{"formula": "LiLaW2O8 (lithium lanthanum tungstate)", "sg": "P-1, No. 2", "xc": "HSE06", "magnetization M [Bohr magnetons per atom]": 0.0}
{"formula": "In6TeO12", "sg": "R-3, No. 148", "xc": "the study of doping limits (r²SCAN, against HSE06's band edges)", "n-type Fermi-level limit below EC [eV]": -0.90, "lowest Fermi level attainable by p-type doping, referenced to the VBM [eV]": 1.62, "lesser of the p-type doping limit above EV and the n-type doping limit below EC [eV]": -0.90}
{"formula": "Bi4TeS5", "sg": "P21/m", "xc": "r²SCAN+rVV10", "atomic volume [Å³ per atom]": 27}
{"formula": "(021) Ba2BiInS5 surface", "sg": "Cmc21, No. 36", "xc": "r2SCAN", "remark": "perhaps lowered by a distortion", "E_surf [J/m^2]": 0.5}